Computed values

Bi1 Li1 Sr1 [P-62m, No. 189]
functional: HSE06 hybrid DFT
E_form: -0.94 eV/atom

C7H8S2 [P1, No. 1]
functional: r2SCAN+D4
E_form: -0.01 eV/atom